Computed values

| Crystal | System | Method | d(H–Ge) for the bond to the surface before the kick [angstrom] | Bader partial charge on the recoil hydrogen atom before it is kicked [e] |
|---|---|---|---|---|
| H:Si<sub>0.5</sub>Ge<sub>0.5</sub>(100)-2×1 with one terminal H on each of the two atoms of every dimer | recoil ejection of H from the surface, H knocked outward at 0° to the surface normal, no atom higher, 1 H-Ge bond to the substrate, 1.22 nm² supercell at 0 K | r2SCAN | 1.54 | -0.28 |